Simulation summary

ωB97X-D3(BJ) gives the post-reactive complex for WH(O)F3 + SiH4 → WH2(O)F2 + SiH3F (ligand exchange, gas phase) (total electron spin 0) a distance between the Si and F atoms that become bonded in the reaction of 1.64 Å and a bond order (Mayer) of the Si–F bond formed on going from reactants to products of 0.90.
ωB97X-D3(BJ) gives the vapour-phase ligand metathesis SiF4 + Si(CH3)3(N(CH3)2) → SiF3N(CH3)2 + SiF(CH3)3 a first reactant's reacting Si–F bond length of 1.57 Å, a Si–F Mayer bond order in the first reactant (reacting bond) of 1.20, a q(Si) (Hirshfeld, reactant 1) of 0.69 e, a r(Si-N) for the reacting bond of reactant 2 of 1.74 Å, a Mayer bond order of the reacting Si-N bond in the second reactant of 1.07 and a q_Hirshfeld(Si) in reactant 2 of 0.41 e.
B3LYP-D4/C-PCM gives the intermediate in the aqueous cleavage of the Si-F bond of Si(OH)3-F by acid hydrolysis with H3O⁺ (2 further explicit waters, etchant at 1 mol/L, associative path; at this point: adduct) a r(Si–F_leaving) of 1.686 Å.
ωB97X-D3(BJ) predicts that the transition-state structure for vapor-phase formation of W(OH)F5 and SiF(OSiH3)3 from WF6 and Si(OH)(OSiH3)3 (singlet path; second reactant: a molecular model of a lone silanol; surface modeled: silica) has a forming Si–F bond length of 1.79 Å and a MBO of the forming Si–F bond of 0.63.